Computed values

antiparallel bilayer HfS₂ sliding from AbC AcB to AbC BaC stacking, P_⊥ = 1 GPa, sites bottom → top, anions uppercase by optB86b-vdW (remark: not checked against measurements) => unit-cell parameter frozen at the single-layer value 3.612 Å, change in the vacuum-to-vacuum electric potential difference, top minus bottom -99.7 mV, switchable vertical polarization in 2D (half the absolute difference in areal dipole density between the two states) 0.441 pC/m, 2D elastic coefficient C11 for an individual layer 84.6 N/m, 2D elastic coefficient C12 for an individual layer 14.8 N/m
wurtzite zinc oxide, complex of N on the O site and a Zn interstitial, charge +2, spin 1/2, about C1 symmetry, nucleus: O with 4 Zn at 1.94 to 1.99 Å, 3.18 Å from the atom with the most spin by r²SCAN on HSE06 geometries => ¹⁷O nuclear quadrupole coupling e²Qq/h -0.77 MHz, spin density integrated over the atom's Voronoi cell 0.054 electrons
the reaction BH2OC(CH3)(CHC(CH3)(O))* → BHOC(CH3)(CHC(CH3)(O))* + H* on Ru(10-15) by r²SCAN+rVV10//rev-vdW-DF2 (remark: not checked against measurements) => reaction energy with each species adsorbed separately -0.36 eV
NbCl5 adsorbed on hydroxylated anatase TiO2(001), with 4.7 terminal OH per nm², coverage 0.78 per nm², intact by r²SCAN+rVV10 (remark: the real surface's reconstruction is left out) => minimum Nb-O distance between adsorbate Nb and surface O 2.17 Å, shortest H-bond distance r(H···Cl), surface O-H donor 2.42 Å, largest change in d(Nb–Cl) from the free to the adsorbed molecule 0.107 Å
fcc Ir (space group Fm-3m), Ag on Ir's site by DFT-PBEsol (remark: this method missed its lab check) => V_rel 2.0 Å³, strain derivative of the formation energy under tensile biaxial strain in the (111) plane -73 meV/%, strain coefficient of the formation energy for uniaxial stress along [100], tension positive -21 meV/%
amorphous InGaZnO₄, O atom (bonded to 1 In and 2 Zn; to 1 In and 3 Zn without the defect; 3.75 Å from the defect) at an O vacancy holding one H (charge +1; as H on metal; the missing O was bonded to 1 Ga and 2 Zn; nearest metals Zn at 1.9 Å, Zn at 2.1 Å, Ga at 2.1 Å, Zn at 2.8 Å and In at 3.3 Å) by DFT-r2SCAN (remark: such values missed their lab check; a learned potential made the glass; includes a lasting rearrangement of the glass) => ¹⁷O QCC (C_Q) 4.61 MHz, asymmetry η_Q of the quadrupole coupling tensor 0.32
the gas-phase dissociative ionization e⁻ + W(CO)4(NH3) → W(CO)4 + NH3⁺ + 2 e⁻ by r²SCAN-D4//ωB97X-D3(BJ) (remark: not checked against measurements) => thermochemical threshold E_th(0 K) 11.49 eV
GaF3(01-12) at its fivefold site, ligand transfer F* + SiCl2(CH3)2 → Cl* + SiFCl(CH3)2, which hands Cl to a top Ga atom (originally bonded to 5 F), 2.01 nm² cell by r²SCAN+rVV10 => ΔE_ZPE for the barrier measured from the adsorbed state -0.01 eV, zero-point energy correction to the transition-state energy, relative to the separated reactants 0.02 eV, zero-point energy change upon adsorption prior to reaction 0.03 eV
Pca2_1 HfO₂ (101) slab in vacuum (4 cation layers), polar axis: c, cell area: 36 Å², adsorbed H₂O: 3 per face, H⁺ moved from positive to negative face: 1 by r²SCAN+rVV10 (remark: not checked against measurements) => polar displacement at the film center normalized to the bulk value (along the bulk polar direction) 106 %, magnitude of the in-plane relative cation–anion displacement in the middle of the slab 0.208 Å, polar cation shift u_⊥ w.r.t. anions (film center, toward the + face) 0.222 Å
amorphous InNbO_x with In/Nb = 5/1 (atomic ratio) by DFT-r2SCAN (remark: a learned potential made the glass; not checked against measurements) => mean m_n* 0.313 m_e, electronic dielectric constant ε_∞ 4.53, density 6.45 g/cm³
single gas-phase pair of neutral Cl and Hg atoms, lowest-lying state found, classical elastic scattering, repulsive part of the interaction, vs. relative kinetic energy by scalar-relativistic MP2 (remark: not checked against measurements) => elastic momentum-transfer cross section Q_m at 100 eV 4.35 Å², elastic momentum-transfer cross section Q_m at 300 eV 2.71 Å², elastic momentum-transfer cross section Q_m at 1000 eV 1.48 Å²
amorphous In-Ga mixed oxide with a molar In-to-Ga ratio of 1:5, Ga atom (bonded to 4 O; 2.90 Å from the defect) at interstitial H (charge -1; as a hydroxyl; nearest metals Ga at 2.4 Å, Ga at 2.7 Å, In at 2.7 Å, Ga at 2.9 Å and Ga at 3.6 Å) by DFT-r2SCAN (remark: not checked against measurements; a learned potential made the glass; metals trap two of the electrons, and in HSE06 such forms are almost never as stable as charge +1; includes a lasting rearrangement of the glass; without the cell's charged background, about 0.2 eV higher per unit of positive charge; with the core hole its sign may differ) => initial-state Ga 1s core-level binding energy shift relative to the Ga average in the defect-free film -0.14 eV, Ga 1s binding energy shift without final-state effects, relative to the same atom in the absence of the defect -0.02 eV
H-covered Si(111) surface, apart from the reacting sites, reaction BH3(g) → BH2* + H* (dissociative adsorption) at two neighbouring top atoms (bare Si and bare Si), cell cross-section 1.15 nm² parallel to the surface by r²SCAN+rVV10 => product-state bond length of the newly formed B–Si bond 1.97 Å, product-state bond length of the newly formed H–Si bond 1.49 Å
gas-phase dissociation RhMe(CO)3 → Rh(CO)3 + CH3 by ωB97M-V//ωB97X-D3(BJ) (remark: not checked against measurements) => bond dissociation energy (BDE) at 0 K 2.42 eV
rock-salt zirconium nitride (space group Fm-3m, #225), Fᵢ diffusion, path: the lowest for long-range travel by DFT-PBEsol (remark: not checked against measurements) => migration barrier 1.86 eV, ΔV_m (> 0 if the migration barrier rises under compression) 4.0 Å³, strain derivative of the migration barrier for biaxial strain in the (001) plane (tensile positive), minimum over orientations -411 meV/%, rate of change of the diffusion barrier with equibiaxial tensile strain in the (001) plane, highest value over orientations 44 meV/%, lowest (signed) strain coefficient of the migration energy among orientations, under uniaxial tension along [100] -172 meV/%, upper limit over orientations of the slope of hopping barrier versus tensile strain, uniaxial loading along [100] 209 meV/%
Pca2_1 Hf₀.₅Zr₀.₅O₂:(Gd,Ga) with 3.12% Gd and 3.12% Ga on the cation sublattice and 1.56% charge-compensating V_O on the O sublattice, 0 GPa, Hf₁₅Zr₁₅GdGaO₆₃ quasirandom supercell, single configuration, single domain, 1-axis on the long axis, 3-axis on the polarization vector as defined from cubic fluorite by DFT (LDA) (remark: not checked against measurements) => piezoelectric tensor component d33 -2.5 pm/V, piezoelectric tensor component d31 0.9 pm/V, piezoelectric tensor component d32 -2.9 pm/V, piezoelectric tensor component d15 0.2 pm/V, piezoelectric tensor component d24 12.4 pm/V, clamped-film piezoelectric coefficient d33,f along c -3.26 pm/V